Calculated properties

compound  space group  functional  calculated E_g [eV]
LaLuP2  R-3m  HSE06  0.0